First-principles data

At the r2SCAN meta-GGA level, orthorhombic PrScO3(0 1 0) surface (against: GaN) (remark: 4f levels left out) shows an ionization potential (semilocal DFT) of 4.71 eV and an electron affinity at the semilocal level of -0.19 eV.
At the G₀W₀@r2SCAN level, CaH(BH4) in Pmn21 shows a theoretical G0W0 band gap of 6.24 eV.
At the RPBE level, tetragonal Pd4Pt4Ag(3 0 1) surface in I4/mmm (slab: large) shows a RPBE ΔE_ads(*H) of -0.51 eV, a RPBE adsorption energy of CO of -1.659 eV and an E_ads(H) − E_ads(CO) (RPBE) of 1.15 eV.
According to r2SCAN meta-GGA, KAlSb4 in Pnma (temperature: 300, doping: 20) has a Fermi surface complexity factor at 300 K for an electron concentration of 10²⁰ cm⁻³ of 2.7, an n-type power factor anisotropy at 300 K (best-axis peak over worst-axis value at the same doping) of 20.6, a p-type N_v*K* at 300 K and a carrier density of 10²⁰ cm⁻³ of 1.1 and a p-type power factor anisotropy at 300 K (best-axis peak over worst-axis value at the same doping) of 11.7.
At the r2SCAN meta-GGA level, tetragonal Ti8NiZn3(1 1 0) surface in P4/mmm (spin-restricted) shows a specific surface energy of 2.1 J/m².
According to r2SCAN+rVV10, perovskite BaUO3(1 0 0) surface in Pnma has an ionization energy of 2.9 eV.
At the r2SCAN+rVV10 level, Ag2BeGeSe4 in I-4 shows a ρ of 5.62 g/cc, an E_hull (compound itself excluded from the hull) of 12 meV atom⁻¹ and a cohesive energy per atom of 3.53 eV atom⁻¹.
At the HSE06 hybrid DFT level, kanonaite (MnAlSiO5) shows a theoretical band gap E_g of 4.0 eV.
At the r2SCAN+U level, the (001) surface of KLuMnWO6 in P21 shows a specific surface energy of 0.6 J/m².
At the r2SCAN meta-GGA level, L10 TiAl(1 0 1) surface shows an adsorption energy of CO calculated with the r²SCAN functional of -2.098 eV.
According to HSE06 hybrid DFT, orthorhombic SiSe in Pnma has a theoretical band gap E_g of 0.4 eV.
At the HSE06 hybrid DFT level, hexagonal ordered Sr0.5Ca0.5P in P-62m shows a theoretical direct band gap of 1.82 eV, a theoretical electronic band gap E_g with SOC included of 1.13 eV, a ρ of 3.01 g/cc and an E_hull (compound itself excluded from the hull) of -3 meV atom⁻¹.